Simulation summary

We ran r2SCAN+rVV10 on CuGa$_{5}$Se$_{8}$ (space group C2, No. 5) and found that its ΔH$_{f}$ is -0.66 eV atom⁻¹.
When Hf$_{3}$Te (space group I$\bar{4}$, No. 82) is calculated with r²SCAN, the ΔH$_{f}$ is -0.40 eV atom⁻¹.